Q: What does r2SCAN and r2SCAN+rVV10 give for Al(OH)2Br·2H2O in No. 15?
A: The electronic permittivity is 2.44, the ionic permittivity is 2.47, the refractive index is 1.56, the birefringence is 0.058, the reflectance below the gap is 0.048 and the electronic polarisability is 9.98 Å³ per formula unit.

Task: estimate the DFT-HSE06 result for NaCr3O8 in No. 12.
Answer: electronic permittivity 3.90, refractive index 1.97, birefringence 0.251, reflectance below the gap 0.107 and electronic polarisability 18.4 Å³ per formula unit

Q: What does DFT-HSE06 give for MgAl2S4 in Pnma?
A: The electronic permittivity is 4.90, the refractive index is 2.21, the birefringence is 0.112, the reflectance below the gap is 0.143 and the electronic polarisability is 18.1 Å³ per formula unit.

Q: What does r2SCAN and r2SCAN+rVV10 give for Mg2HgZnSe4 in No. 121?
A: The electronic permittivity is 5.93, the ionic permittivity is 4.07, the refractive index is 2.44, the birefringence is 0.089, the reflectance below the gap is 0.175 and the electronic polarisability is 30.6 Å³ per formula unit.

Task: estimate the r2SCAN and r2SCAN+rVV10 result for o'-P2O5.
Answer: electronic permittivity 2.63, ionic permittivity 3.01, refractive index 1.62, birefringence 0.027, reflectance below the gap 0.056 and electronic polarisability 6.67 Å³ per formula unit
In experiments on it, the refractive index is 1.545 (orthorhombic, form of density 3.0 g/cm3). In experiments on P2O5 (orthorhombic (metastable), Fdd2), the size of the birefringence is 0.044.

Task: estimate the DFT-HSE06 result for SiO2 in No. 36.
Answer: electronic permittivity 1.95, refractive index 1.40, birefringence 0.014, reflectance below the gap 0.027 and electronic polarisability 2.95 Å³ per formula unit
As measured, SiO2 (amorphous) has a refractive index of 1.46 (infrared). As measured, SiO2 (phase not stated) has an electronic permittivity of 2.3 (from n squared). As measured, SiO2 (quartz (amethyst), P3121) has a size of the birefringence of 0.009 (single crystal).

Task: estimate the DFT-HSE06 result for MgHgS2 in No. 122.
Answer: electronic permittivity 5.20, refractive index 2.28, birefringence 0.019, reflectance below the gap 0.152 and electronic polarisability 13.5 Å³ per formula unit

Task: estimate the DFT-HSE06 result for NaLaMgTeO6 in No. 11.
Answer: electronic permittivity 3.45, refractive index 1.86, birefringence 0.057, reflectance below the gap 0.090 and electronic polarisability 13.0 Å³ per formula unit

Q: What does r2SCAN+rVV10 and HSE06 give for C18H20MnN4O8 in No. 2?
A: The electronic permittivity is 2.75, the refractive index is 1.66, the birefringence is 0.318, the reflectance below the gap is 0.061, the electronic polarisability is 40.8 Å³ per formula unit and the highest polar longitudinal frequency is 3423 cm-1.

Q: What does DFT-HSE06 give for Mg3BeAl8O16 in P63mc?
A: The electronic permittivity is 2.89, the refractive index is 1.70, the birefringence is 0.004, the reflectance below the gap is 0.067 and the electronic polarisability is 23.6 Å³ per formula unit.
Measurements on Mg3BeAl8O16 (P63mc) find a refractive index of 1.721 (taaffeite, at 589 nm, single value) and a size of the birefringence of 0.004 (taaffeite, single crystal, at 589 nm).

Task: estimate the r2SCAN and HSE06 result for Gd3NCl6 in P-1.
Answer: electronic permittivity 3.59, ionic permittivity 8.32, refractive index 1.90, birefringence 0.053, reflectance below the gap 0.096 and electronic polarisability 26.9 Å³ per formula unit

Task: estimate the r2SCAN and HSE06 result for AgSeO4 in No. 15.
Answer: electronic permittivity 3.73, ionic permittivity 2.65, refractive index 1.93, birefringence 0.320, reflectance below the gap 0.101 and electronic polarisability 10.6 Å³ per formula unit